Relaxed structures from a DFT study of C on O's site in a stack of amorphous HfO2 between Ru(0001) electrodes

They can include metastable forms and reference structures, such as a clean host or a free molecule. Learned potentials proposed many of the starting structures, and made any amorphous part.

A periodic cell (CHf43O85Ru75, net moment 1 μB), relaxed in r2SCAN:
204
Lattice="9.7515 0 0 0.3751 9.7442 0 0.8912 0.2495 27.3937" pbc="T T T"
Ru 9.452 0.352 0.021
Ru 2.307 0.991 0.02
Ru 7.551 2.318 0.013
Ru 8.295 4.835 0.041
Ru 9.065 7.432 0.001
Ru 0.376 2.864 0.097
Ru 3.816 0.524 2.025
Ru 6.428 1.184 2.014
Ru 4.554 3.132 2.007
Ru 2.687 5.103 1.962
Ru 5.301 5.76 1.981
Ru 7.926 6.379 2.024
Ru 0.815 7.017 2.001
Ru 3.445 7.678 1.989
Ru 6.074 8.333 1.988
Ru 8.68 8.974 2.041
Ru 1.568 9.625 2.044
Ru 9.055 1.81 2.114
Ru 1.935 2.472 2.12
Ru 7.194 3.765 2.126
Ru 9.824 4.446 2.093
Ru 5.667 4.253 4.14
Ru 9.431 0.302 4.209
Ru 2.323 0.954 4.196
Ru 4.945 1.612 4.167
Ru 7.562 2.236 4.191
Ru 0.432 2.915 4.191
Ru 3.061 3.61 4.157
Ru 8.324 4.883 4.17
Ru 1.211 5.536 4.178
Ru 3.808 6.174 4.159
Ru 6.427 6.833 4.169
Ru 9.082 7.48 4.182
Ru 1.942 8.114 4.19
Ru 4.57 8.767 4.165
Ru 7.183 9.414 4.176
Ru 7.156 3.777 6.247
Ru 3.804 0.523 6.336
Ru 6.441 1.202 6.338
Ru 9.054 1.833 6.349
Ru 1.939 2.491 6.29
Ru 4.556 3.151 6.259
Ru 9.812 4.439 6.302
Ru 2.682 5.094 6.319
Ru 5.302 5.744 6.328
Ru 7.949 6.37 6.265
Ru 3.427 7.693 6.325
Ru 6.034 8.356 6.325
Ru 1.55 9.634 6.344
Ru 0.815 7.043 6.364
Ru 8.668 8.984 6.37
Ru 0.504 2.896 8.346
Ru 3.114 3.585 8.305
Ru 5.675 4.224 8.346
Ru 8.266 4.857 8.261
Ru 2.317 1.004 8.426
Ru 4.948 1.72 8.353
Ru 7.542 2.336 8.389
Ru 6.491 6.866 8.379
Ru 9.029 7.421 8.401
Ru 1.936 8.14 8.405
Ru 4.509 8.769 8.428
Ru 7.081 9.506 8.421
Ru 9.421 0.28 8.458
Ru 1.164 5.501 8.463
Ru 3.762 6.164 8.456
O 1.6 2.2 10.13
O 7.746 7.069 10.216
O 6.412 0.358 10.544
O 8.582 3.3 10.558
O 1.186 5.227 10.715
Hf 5.583 6.239 10.749
O 9.334 0.165 10.755
O 3.607 5.932 10.832
Hf 8.819 5.337 10.859
Hf 1.987 7.214 10.954
Hf 4.433 0.116 11.081
Hf 2.787 3.757 11.132
Hf 8.152 8.814 11.237
Hf 9.758 2.014 11.373
O 4 2.025 11.583
O 6.867 5.054 11.634
O 5.849 7.991 11.706
O 9.726 7.266 11.846
O 2.945 8.925 11.783
O 1.335 3.122 12.43
O 3.708 4.167 12.884
O 9.019 4.851 12.964
O 4.677 0.139 13.232
O 2.247 6.873 13.213
O 7.842 9.254 13.238
O 9.315 1.609 13.439
O 6.357 2.871 13.589
O 5.454 6.039 13.602
Hf 4.485 2.288 13.663
Hf 7.062 4.706 13.681
Hf 9.999 6.428 13.745
Hf 6.113 8.041 13.745
Hf 2.796 9.055 13.808
O 2.44 1.312 14.027
O 7.836 6.842 14.193
Hf 1.036 2.705 14.428
Hf 3.569 5.657 14.383
O 1.568 4.81 14.505
O 10.543 8.615 14.503
O 4.218 7.902 14.664
Hf 8.556 0.349 14.806
O 4.269 3.929 15.256
O 9.318 3.732 15.544
O 4.572 1.35 15.642
O 7.005 4.892 15.736
O 9.69 6.45 15.808
O 6.436 8.409 15.774
O 10.084 1.241 16.028
O 7.451 1.377 16.157
O 2.775 9.143 16.203
O 2.101 3.044 16.441
O 2.68 6.267 16.366
Hf 7.631 6.717 16.371
Hf 4.734 9.279 16.478
Hf 1.049 4.874 16.552
Hf 1.112 8.14 16.631
O 8.861 8.706 16.557
Hf 4.2 2.896 16.947
Hf 7.999 3.307 17.012
O 6.086 3.261 17.769
Hf 7.472 0.168 17.908
Hf 1.067 1.754 17.897
O 4.719 7.673 17.913
O 5.485 0.483 18.028
O 8.063 5.237 17.969
O 10.047 3.716 18.087
O 4.021 4.577 18.141
O 0.953 6.467 18.057
C 5.932 7.048 18.074
O 1.046 9.444 18.223
O 3.122 1.527 18.266
O 7.06 7.85 18.284
O 8.435 1.871 18.502
Hf 3 6.25 18.619
Hf 5.949 4.933 19.005
Hf 9.503 5.415 19.618
Hf 4.471 0.867 19.819
O 2.557 7.708 19.905
O 1.823 5.023 19.967
O 8.53 9.6 19.959
O 4.362 5.955 20.205
O 7.41 6.025 20.22
Hf 1.003 8.95 20.241
O 10.423 1.427 20.327
O 9.525 7.355 20.36
O 5.616 8.736 20.383
O 8.783 3.843 20.577
O 5.993 3.903 20.652
O 6.216 1.386 20.783
Hf 8.338 1.928 20.835
Hf 7.468 7.974 20.811
O 3.342 9.76 20.839
O 3.693 2.551 20.881
Hf 4.098 7.76 21.377
Hf 3.109 4.548 21.46
Hf 7.16 5.005 22.028
Hf 2.018 1.413 22.1
O 6.01 6.869 22.155
O 1.293 9.224 22.223
Hf 5.38 2.479 22.325
O 2.853 6.319 22.402
O 7.382 3.009 22.534
O 8.931 5.783 22.537
O 1.896 3.433 22.627
O 8.961 1.267 22.724
O 7.769 8.608 22.722
O 4.783 4.322 22.846
O 3.968 1.221 23.013
O 4.162 8.338 23.335
Hf 9.468 9.117 23.607
O 1.72 1.289 24.146
O 6.97 5.341 24.108
Hf 6.192 7.474 24.146
O 10.406 7.451 24.185
Hf 2.673 6.943 24.324
Hf 8.019 2.243 24.434
O 5.991 2.393 24.441
O 9.379 3.698 24.432
Hf 9.174 5.814 24.51
Hf 3.594 0.297 24.789
Hf 1.623 3.236 24.834
Hf 5.36 4.337 24.997
O 1.623 5.334 25.003
O 4.616 6.324 25.014
O 8.464 0.416 25.18
O 3.574 3.517 25.222
O 7.953 7.409 25.168
O 5.724 9.126 25.229
O 2.676 8.643 25.365
Ru 5.845 1.903 27.333
Ru 3.863 3.76 27.345
Ru 2 5.704 27.289
Ru 4.696 6.391 27.268
Ru 7.414 7.063 27.275
Ru 5.499 9.039 27.321
Ru 8.143 9.721 27.315
Ru 6.636 4.452 27.384
Ru 2.817 8.406 27.378

A periodic cell (CHf43O85Ru75), relaxed in r2SCAN:
204
Lattice="9.7515 0 0 0.3751 9.7442 0 0.8912 0.2495 27.3937" pbc="T T T"
Ru 9.462 0.329 0.028
Ru 2.32 0.974 0.023
Ru 7.57 2.296 0.025
Ru 5.769 4.183 0.005
Ru 8.304 4.82 0.027
Ru 9.068 7.401 0.019
Ru 0.394 2.837 0.096
Ru 3.83 0.498 2.027
Ru 6.439 1.156 2.023
Ru 4.567 3.105 2.018
Ru 2.702 5.08 1.97
Ru 5.315 5.74 1.982
Ru 7.937 6.349 2.029
Ru 0.825 6.995 2.019
Ru 3.458 7.655 1.991
Ru 6.086 8.307 1.986
Ru 8.692 8.948 2.05
Ru 1.585 9.601 2.049
Ru 9.071 1.787 2.117
Ru 1.949 2.451 2.124
Ru 7.214 3.739 2.128
Ru 9.834 4.417 2.094
Ru 5.686 4.227 4.146
Ru 9.446 0.274 4.216
Ru 2.337 0.928 4.202
Ru 4.959 1.582 4.171
Ru 7.577 2.207 4.197
Ru 0.448 2.886 4.202
Ru 3.072 3.582 4.166
Ru 8.339 4.855 4.186
Ru 1.226 5.506 4.187
Ru 3.825 6.145 4.167
Ru 6.444 6.802 4.175
Ru 9.088 7.444 4.193
Ru 1.957 8.086 4.194
Ru 4.586 8.736 4.177
Ru 7.194 9.382 4.183
Ru 3.818 0.488 6.344
Ru 6.452 1.154 6.342
Ru 1.956 2.458 6.312
Ru 4.576 3.114 6.259
Ru 7.174 3.737 6.268
Ru 9.828 4.399 6.323
Ru 2.701 5.065 6.323
Ru 5.323 5.708 6.339
Ru 7.96 6.328 6.313
Ru 3.448 7.653 6.326
Ru 6.05 8.312 6.341
Ru 9.076 1.795 6.358
Ru 0.824 7.007 6.367
Ru 8.684 8.95 6.374
Ru 1.563 9.602 6.35
Ru 3.136 3.552 8.306
Ru 5.687 4.179 8.348
Ru 8.303 4.791 8.314
Ru 2.327 0.974 8.449
Ru 4.955 1.676 8.357
Ru 7.53 2.273 8.378
Ru 0.529 2.86 8.374
Ru 6.504 6.813 8.395
Ru 9.046 7.383 8.396
Ru 1.958 8.11 8.386
Ru 4.524 8.735 8.437
Ru 7.11 9.458 8.419
Ru 9.43 0.233 8.479
Ru 1.195 5.473 8.464
Ru 3.813 6.115 8.49
O 1.576 2.081 10.206
O 7.669 7.049 10.274
O 8.708 3.405 10.363
O 6.467 0.285 10.49
O 1.235 5.227 10.663
O 9.238 0.173 10.803
O 3.658 5.857 10.776
Hf 8.881 5.426 10.91
Hf 2.109 7.249 10.909
Hf 5.623 6.263 10.959
Hf 4.469 0.15 11.059
Hf 2.731 3.69 11.117
Hf 9.661 2.027 11.383
Hf 8.127 8.733 11.441
O 4.066 2.056 11.641
O 6.928 4.896 11.562
O 9.909 7.317 11.665
O 5.807 8.128 11.734
O 2.992 8.974 11.724
O 1.233 3.173 12.402
O 3.547 4.145 12.935
O 9.08 4.912 12.977
O 5.289 6.045 13.091
O 7.924 7.118 13.129
O 2.256 7.012 13.214
O 7.671 9.571 13.244
O 4.504 0.14 13.37
O 9.171 1.765 13.476
Hf 7.086 4.872 13.609
Hf 4.419 2.346 13.735
Hf 9.992 6.636 13.683
O 6.262 3.095 13.757
Hf 6.157 7.985 13.787
Hf 2.902 9.173 13.794
O 2.325 1.466 14.006
Hf 3.552 5.698 14.273
Hf 0.898 2.847 14.427
O 10.445 8.767 14.455
O 1.46 4.997 14.568
O 4.284 7.775 14.743
Hf 8.34 0.485 14.853
O 6.642 6.191 15.145
O 4.225 4.131 15.323
O 8.942 3.952 15.527
O 6.669 8.872 15.583
O 4.459 1.472 15.701
O 9.42 6.686 15.711
O 9.978 1.42 16.038
O 2.797 9.304 15.988
O 7.333 1.542 16.251
Hf 4.799 9.26 16.424
O 1.926 3.263 16.452
Hf 1.118 8.363 16.53
Hf 10.449 5.081 16.561
O 2.286 6.579 16.559
O 8.864 8.931 16.635
Hf 7.485 7.135 16.7
Hf 4.026 3.022 16.965
Hf 7.911 3.302 17.17
O 7.534 5.307 17.64
C 5.342 7.209 17.651
O 5.919 3.317 17.826
Hf 0.975 1.903 17.889
O 4.241 7.813 17.946
Hf 7.4 0.263 18.007
O 5.37 0.457 18.032
O 9.82 3.801 18.038
O 3.836 4.721 18.136
O 1.164 9.544 18.24
O 3.014 1.737 18.323
O 10.325 6.376 18.282
O 7.381 8.073 18.542
O 8.466 1.884 18.561
Hf 2.668 6.292 18.698
Hf 5.789 5.124 18.887
Hf 4.373 0.943 19.784
O 1.781 4.967 20.139
Hf 9.557 5.523 20.142
O 7.29 6.097 20.141
O 4.255 6.171 20.11
O 2.306 7.68 20.072
O 8.54 9.739 20.081
Hf 10.668 9.113 20.299
O 10.368 1.603 20.443
O 8.384 3.902 20.357
O 5.491 8.849 20.411
O 5.552 4.129 20.648
O 9.437 7.507 20.621
O 6.157 1.519 20.709
Hf 7.359 8.049 20.719
O 3.202 9.816 20.752
Hf 8.29 1.98 20.877
O 3.647 2.512 20.974
Hf 3.398 4.585 21.39
Hf 3.966 7.854 21.367
Hf 6.966 5.024 21.928
Hf 2.029 1.508 22.117
O 5.925 6.908 22.119
O 8.952 5.563 22.28
O 1.263 9.363 22.277
Hf 5.366 2.416 22.39
O 2.972 6.266 22.423
O 7.332 3.066 22.498
O 2.047 3.514 22.681
O 7.655 8.632 22.731
O 8.801 1.233 22.783
O 4.867 4.292 22.94
O 3.987 1.149 23.046
O 4.074 8.355 23.356
Hf 9.396 9.066 23.616
O 10.417 7.335 23.858
O 7.028 5.414 24.019
Hf 6.244 7.537 24.094
O 1.746 1.355 24.17
Hf 9.186 5.788 24.342
Hf 2.688 6.91 24.314
O 9.418 3.695 24.375
Hf 8.051 2.236 24.456
O 6.036 2.395 24.477
Hf 3.499 0.226 24.8
Hf 1.692 3.299 24.805
Hf 5.437 4.384 25.018
O 4.657 6.344 25.007
O 8.069 7.45 25.05
O 1.582 5.377 25.059
O 8.518 0.401 25.224
O 5.693 9.125 25.223
O 3.628 3.617 25.254
O 2.51 8.612 25.355
Ru 5.854 1.88 27.336
Ru 2.012 5.695 27.311
Ru 4.708 6.384 27.266
Ru 7.429 7.04 27.262
Ru 5.503 9.02 27.313
Ru 8.159 9.699 27.324
Ru 3.88 3.747 27.357
Ru 2.813 8.378 27.38

A periodic cell (CHf43O85Ru75, net moment 1 μB), relaxed in r2SCAN:
204
Lattice="9.7515 0 0 0.3751 9.7442 0 0.8912 0.2495 27.3937" pbc="T T T"
Ru 9.475 0.343 0.024
Ru 2.327 0.988 0.019
Ru 7.579 2.309 0.012
Ru 5.78 4.197 -0.002
Ru 8.312 4.837 0.016
Ru 9.078 7.415 0.014
Ru 0.4 2.85 0.094
Ru 3.843 0.51 2.023
Ru 6.45 1.169 2.013
Ru 4.578 3.118 2.009
Ru 2.711 5.091 1.965
Ru 5.327 5.753 1.973
Ru 7.946 6.361 2.019
Ru 0.835 7.004 2.012
Ru 3.47 7.668 1.986
Ru 6.096 8.32 1.978
Ru 8.703 8.962 2.042
Ru 1.596 9.613 2.044
Ru 9.08 1.797 2.109
Ru 1.96 2.462 2.122
Ru 7.224 3.751 2.123
Ru 9.844 4.432 2.09
Ru 5.698 4.24 4.139
Ru 9.462 0.285 4.21
Ru 2.348 0.94 4.192
Ru 4.976 1.595 4.161
Ru 7.592 2.217 4.187
Ru 0.46 2.896 4.193
Ru 3.086 3.592 4.158
Ru 8.351 4.869 4.178
Ru 1.24 5.515 4.181
Ru 3.84 6.153 4.156
Ru 6.457 6.814 4.165
Ru 9.101 7.455 4.182
Ru 1.97 8.097 4.179
Ru 4.601 8.748 4.171
Ru 7.207 9.395 4.17
Ru 4.592 3.124 6.242
Ru 3.836 0.504 6.329
Ru 6.472 1.165 6.338
Ru 9.092 1.806 6.349
Ru 1.972 2.47 6.304
Ru 7.189 3.744 6.254
Ru 9.847 4.406 6.311
Ru 2.723 5.073 6.316
Ru 5.34 5.722 6.333
Ru 7.972 6.346 6.303
Ru 3.456 7.653 6.301
Ru 6.074 8.323 6.329
Ru 1.583 9.608 6.343
Ru 0.838 7.018 6.358
Ru 8.701 8.962 6.361
Ru 4.979 1.695 8.344
Ru 3.159 3.554 8.303
Ru 5.709 4.188 8.341
Ru 8.312 4.823 8.284
Ru 2.344 0.985 8.427
Ru 7.569 2.287 8.381
Ru 0.542 2.865 8.366
Ru 6.524 6.83 8.398
Ru 9.083 7.392 8.381
Ru 1.976 8.112 8.38
Ru 4.542 8.72 8.407
Ru 7.146 9.467 8.412
Ru 9.453 0.229 8.468
Ru 1.212 5.478 8.458
Ru 3.838 6.115 8.484
O 1.644 2.043 10.212
O 7.62 7.036 10.327
O 8.725 3.331 10.357
O 6.53 0.17 10.507
O 1.268 5.179 10.657
O 3.683 5.813 10.842
Hf 4.878 9.762 10.831
O 9.262 0.102 10.918
Hf 8.881 5.379 10.853
Hf 2.119 7.198 10.896
Hf 5.659 6.243 10.992
Hf 2.757 3.658 11.092
Hf 9.716 1.975 11.352
Hf 8.134 8.671 11.536
O 4.126 1.856 11.621
O 6.955 4.843 11.558
O 9.891 7.251 11.63
O 3.108 8.92 11.749
O 5.75 8.123 11.843
O 1.265 3.166 12.378
O 3.596 3.979 12.99
O 9.105 4.86 12.954
O 5.352 5.951 13.109
O 2.19 6.977 13.138
O 7.933 7.088 13.136
O 9.201 1.775 13.449
O 7.628 9.504 13.39
Hf 4.465 2.21 13.616
Hf 7.126 4.798 13.611
Hf 9.973 6.573 13.651
O 6.252 3.053 13.786
Hf 2.84 9.057 13.767
Hf 6.132 7.869 13.897
O 4.896 9.774 13.928
O 2.33 1.404 13.951
Hf 3.546 5.663 14.199
Hf 0.961 2.831 14.387
O 10.495 8.752 14.442
O 1.472 4.991 14.572
O 4.166 7.614 14.669
Hf 8.425 0.52 14.833
O 6.757 6.138 15.15
O 8.916 3.944 15.514
O 4.275 4.575 15.608
O 4.457 1.796 15.681
O 9.463 6.671 15.709
O 6.511 8.639 15.83
O 10.009 1.416 16.017
O 2.807 9.325 16.002
O 7.294 1.49 16.191
Hf 4.773 9.614 16.157
O 1.927 3.29 16.418
Hf 1.125 8.367 16.531
Hf 10.433 5.043 16.572
O 8.86 8.917 16.581
O 2.215 6.609 16.704
Hf 7.609 7.034 16.724
Hf 3.969 3.22 16.998
Hf 7.875 3.263 17.153
O 7.548 5.251 17.697
C 5.34 7.008 17.708
O 4.424 7.797 17.701
Hf 0.968 1.873 17.894
O 5.893 3.317 17.866
Hf 7.329 0.207 17.953
O 5.308 0.481 17.955
O 9.798 3.717 17.997
O 1.132 9.531 18.232
O 2.991 1.771 18.297
O 10.213 6.287 18.343
O 3.79 4.697 18.357
O 8.391 1.836 18.522
O 7.371 8.033 18.521
Hf 2.575 6.261 18.776
Hf 5.804 5.067 18.984
Hf 4.343 0.967 19.745
O 2.303 7.732 20.035
O 8.495 9.731 20.062
O 1.721 4.987 20.204
Hf 9.494 5.526 20.215
O 7.26 6.102 20.187
O 4.232 6.205 20.159
O 8.337 3.89 20.326
Hf 10.622 9.128 20.302
O 10.33 1.597 20.402
O 5.465 8.855 20.364
O 6.119 1.524 20.698
O 5.539 4.115 20.711
O 9.408 7.524 20.664
Hf 7.325 8.069 20.73
O 3.193 9.846 20.745
Hf 8.242 1.972 20.855
O 3.618 2.533 20.958
Hf 3.366 4.603 21.429
Hf 3.949 7.887 21.383
Hf 6.939 5.045 21.995
Hf 2.008 1.524 22.11
O 5.895 6.933 22.142
O 8.917 5.557 22.312
O 1.253 9.367 22.266
Hf 5.337 2.429 22.385
O 2.93 6.304 22.43
O 7.307 3.07 22.495
O 2.022 3.527 22.679
O 7.618 8.659 22.727
O 8.784 1.24 22.754
O 3.954 1.17 23.038
O 4.834 4.308 22.963
O 4.06 8.377 23.37
Hf 9.367 9.073 23.605
O 10.388 7.348 23.879
O 7.003 5.424 24.054
Hf 6.208 7.56 24.119
O 1.716 1.368 24.157
Hf 2.665 6.935 24.33
Hf 8.028 2.244 24.445
O 9.393 3.703 24.373
Hf 9.169 5.803 24.409
O 6.012 2.404 24.471
Hf 3.473 0.259 24.808
Hf 1.661 3.303 24.82
Hf 5.408 4.386 25.038
O 4.633 6.355 25.008
O 8.042 7.478 25.046
O 1.573 5.382 25.05
O 8.494 0.41 25.202
O 5.676 9.163 25.22
O 3.604 3.608 25.254
O 2.485 8.643 25.356
Ru 5.862 1.894 27.328
Ru 2.02 5.709 27.305
Ru 4.712 6.397 27.259
Ru 7.434 7.057 27.254
Ru 5.509 9.036 27.311
Ru 8.168 9.712 27.315
Ru 3.881 3.758 27.356
Ru 2.818 8.389 27.377

A periodic cell (CHf43O85Ru75), relaxed in r2SCAN:
204
Lattice="9.7515 0 0 0.3751 9.7442 0 0.8912 0.2495 27.3937" pbc="T T T"
Ru 9.473 0.328 0.026
Ru 2.327 0.973 0.024
Ru 7.578 2.294 0.022
Ru 5.775 4.181 0.002
Ru 8.313 4.816 0.028
Ru 9.077 7.4 0.016
Ru 0.405 2.834 0.094
Ru 3.839 0.495 2.028
Ru 6.449 1.152 2.02
Ru 4.577 3.103 2.015
Ru 2.71 5.077 1.97
Ru 5.324 5.736 1.981
Ru 7.945 6.347 2.026
Ru 0.834 6.991 2.016
Ru 3.468 7.653 1.99
Ru 6.094 8.305 1.983
Ru 8.701 8.946 2.046
Ru 1.594 9.598 2.048
Ru 9.082 1.785 2.112
Ru 1.958 2.448 2.125
Ru 7.222 3.736 2.121
Ru 9.844 4.414 2.094
Ru 5.697 4.224 4.146
Ru 9.458 0.269 4.215
Ru 2.345 0.924 4.199
Ru 4.971 1.579 4.167
Ru 7.587 2.203 4.193
Ru 0.458 2.881 4.201
Ru 3.082 3.577 4.164
Ru 8.348 4.852 4.186
Ru 1.237 5.502 4.187
Ru 3.836 6.137 4.164
Ru 6.454 6.796 4.171
Ru 9.096 7.438 4.189
Ru 1.966 8.082 4.188
Ru 4.597 8.732 4.178
Ru 7.204 9.378 4.177
Ru 3.829 0.485 6.337
Ru 6.466 1.147 6.339
Ru 1.969 2.452 6.31
Ru 4.585 3.108 6.255
Ru 7.187 3.729 6.267
Ru 9.84 4.392 6.321
Ru 2.716 5.057 6.325
Ru 5.335 5.705 6.34
Ru 7.968 6.325 6.319
Ru 3.453 7.638 6.311
Ru 6.068 8.303 6.337
Ru 9.088 1.789 6.355
Ru 0.833 7.001 6.367
Ru 8.696 8.945 6.368
Ru 1.576 9.592 6.351
Ru 4.972 1.676 8.35
Ru 3.15 3.538 8.311
Ru 5.698 4.167 8.346
Ru 8.315 4.787 8.313
Ru 2.336 0.967 8.441
Ru 7.549 2.265 8.378
Ru 0.541 2.853 8.373
Ru 6.518 6.811 8.405
Ru 9.072 7.378 8.391
Ru 1.971 8.099 8.386
Ru 4.537 8.706 8.418
Ru 7.133 9.449 8.416
Ru 9.444 0.215 8.48
Ru 1.207 5.465 8.464
Ru 3.83 6.1 8.495
O 1.617 2.059 10.21
O 8.719 3.387 10.322
O 7.608 7.053 10.318
O 6.498 0.198 10.499
O 1.247 5.195 10.656
O 3.67 5.8 10.832
O 9.232 0.138 10.888
Hf 8.863 5.418 10.897
Hf 2.109 7.199 10.918
Hf 4.842 9.798 10.869
Hf 5.631 6.268 11.019
Hf 2.757 3.655 11.145
Hf 9.681 2.011 11.349
Hf 8.11 8.7 11.536
O 4.085 1.895 11.646
O 6.924 4.858 11.555
O 9.881 7.278 11.633
O 3.082 8.926 11.736
O 5.742 8.147 11.834
O 1.232 3.186 12.376
O 3.56 4.001 13.033
O 9.071 4.884 12.958
O 5.309 5.974 13.117
O 2.183 6.988 13.148
O 7.908 7.105 13.103
O 9.179 1.79 13.438
O 7.611 9.527 13.379
Hf 7.086 4.813 13.619
Hf 4.437 2.217 13.69
Hf 9.957 6.606 13.669
O 6.234 3.059 13.796
Hf 2.827 9.086 13.781
O 2.297 1.42 13.943
Hf 6.117 7.894 13.896
O 4.864 9.784 13.872
Hf 3.512 5.687 14.284
Hf 0.934 2.845 14.401
O 10.448 8.748 14.424
O 1.438 4.991 14.556
O 4.17 7.641 14.699
Hf 8.401 0.54 14.839
O 6.748 6.153 15.142
O 8.918 3.951 15.523
O 4.284 4.521 15.605
O 4.417 1.753 15.716
O 9.431 6.68 15.712
O 6.509 8.651 15.813
O 9.987 1.447 16.018
O 2.741 9.33 15.953
O 7.297 1.52 16.205
Hf 4.733 9.505 16.233
O 1.918 3.294 16.425
O 2.258 6.575 16.549
Hf 1.101 8.348 16.529
Hf 10.439 5.064 16.571
O 8.853 8.943 16.553
Hf 7.575 7.071 16.736
Hf 3.97 3.189 17.018
Hf 7.883 3.287 17.163
O 5.417 6.827 17.633
O 7.572 5.281 17.702
C 4.41 7.644 17.684
Hf 0.965 1.893 17.898
O 5.904 3.353 17.855
Hf 7.36 0.228 17.972
O 5.347 0.494 17.974
O 9.815 3.777 18.037
O 1.128 9.534 18.224
O 2.984 1.734 18.297
O 10.304 6.387 18.269
O 3.747 4.645 18.416
O 8.43 1.862 18.529
O 7.496 8.066 18.538
Hf 2.702 6.363 18.67
Hf 5.792 5.109 18.955
Hf 4.363 0.949 19.736
Hf 9.545 5.538 20.117
O 4.283 6.217 20.146
O 2.292 7.688 20.083
O 8.532 9.756 20.097
O 1.711 4.993 20.233
O 7.251 6.114 20.163
O 8.364 3.914 20.346
O 5.485 8.844 20.347
Hf 10.648 9.116 20.289
O 10.359 1.609 20.404
O 9.427 7.513 20.639
O 6.137 1.526 20.69
O 5.554 4.113 20.678
Hf 7.36 8.073 20.716
O 3.205 9.829 20.737
Hf 8.273 1.992 20.857
O 3.625 2.524 20.95
Hf 3.369 4.61 21.345
Hf 3.964 7.878 21.363
Hf 6.958 5.046 21.954
Hf 2.022 1.518 22.094
O 5.929 6.942 22.142
O 8.928 5.576 22.299
O 1.266 9.378 22.262
Hf 5.34 2.44 22.36
O 2.976 6.284 22.425
O 7.314 3.07 22.491
O 2.045 3.517 22.69
O 7.661 8.654 22.743
O 8.819 1.266 22.767
O 4.845 4.312 22.943
O 3.973 1.165 23.03
O 4.074 8.373 23.365
Hf 9.406 9.097 23.601
O 10.406 7.358 23.869
O 7.015 5.421 24.038
Hf 6.236 7.553 24.108
O 1.734 1.356 24.161
Hf 9.175 5.805 24.341
Hf 2.681 6.919 24.305
Hf 8.031 2.251 24.429
O 9.4 3.71 24.391
O 6.017 2.406 24.468
Hf 3.493 0.239 24.783
Hf 1.682 3.308 24.768
Hf 5.414 4.385 25.007
O 4.647 6.356 25.018
O 1.575 5.387 25.059
O 8.052 7.448 25.079
O 8.506 0.425 25.21
O 5.689 9.148 25.23
O 3.61 3.614 25.263
O 2.512 8.62 25.36
Ru 5.862 1.881 27.334
Ru 2.018 5.693 27.311
Ru 4.715 6.383 27.265
Ru 7.438 7.038 27.259
Ru 5.509 9.023 27.314
Ru 8.165 9.698 27.319
Ru 3.885 3.746 27.359
Ru 2.821 8.378 27.38
